Calculated properties

* alpha-Al2S3 in P61, hexagonal, +2% (0001) biaxial strain, out-of-plane dimension fixed: PET-MAD-S 1.6 (machine-learned potential) energy relative to the unstrained cell 4.442 meV/atom, mean in-plane stress, positive in tension 1.559 GPa
* ordered Mg0.375Zn0.625O in P3m1, trigonal, shear strain of +3% between the [11-20] and [0001] directions: rigid-ion Morse (force field) energy relative to the unstrained cell 1.362 meV/atom, shear stress 1.234 GPa
* In3Ga2AlAs6 in P-4m2, tetragonal, +3.6% axial strain in the [100] direction: PET-OMAD-S+D3(BJ) (machine-learned potential) energy relative to the unstrained cell 7.665 meV/atom, uniaxial stress, positive in tension 2.700 GPa
* PdNiSn2 in Pmc21, -1.5% uniaxial strain along [010]: DFT-PBEsol (remark: doubtful) energy relative to the unstrained cell 0.708 meV/atom
* Rb2PtS2 in Immm, orthorhombic, -1.2% axial strain in the [100] direction: DFT-PBE energy relative to the unstrained cell 1.333 meV/atom, uniaxial stress, positive in tension -1.273 GPa
* FeNiTe2 in P-3m1, trigonal, -1.2% (11-20) biaxial strain: SevenNet-0 (machine-learned potential) energy relative to the unstrained cell 1.984 meV/atom, mean in-plane stress, positive in tension -1.426 GPa
* Cu6FeGeS8 in F-43m, cubic, -2.4% (001) biaxial strain, out-of-plane dimension fixed: PET-OMat-S (machine-learned potential) energy relative to the unstrained cell 9.743 meV/atom, mean in-plane stress, positive in tension -3.873 GPa
* Sr2SeSO2 in Cc, monoclinic, +2% (001) biaxial strain: DFT-PBEsol energy relative to the unstrained cell 4.901 meV/atom, mean in-plane stress, positive in tension 1.893 GPa
* AlB7N8 in Cmm2, -1% uniaxial strain along [001]: GFN1-xTB (tight binding) energy relative to the unstrained cell 1.852 meV/atom, uniaxial stress, positive in tension -5.821 GPa
* Au3Ag3Sn2 in Amm2, orthorhombic, -3.6% (001) biaxial strain: DFT (LDA) (remark: doubtful) energy relative to the unstrained cell 14.70 meV/atom
* chalcopyrite CuGaSe2, +3% (001) biaxial strain: PET-OMAD-S+D3(BJ) (machine-learned potential) energy relative to the unstrained cell 8.431 meV/atom, mean in-plane stress, positive in tension 2.092 GPa
* Hf3GeO8 in P-43m, +1% biaxial strain in the (111) plane: DFT-PBE energy relative to the unstrained cell 1.910 meV/atom, mean in-plane stress, positive in tension 3.029 GPa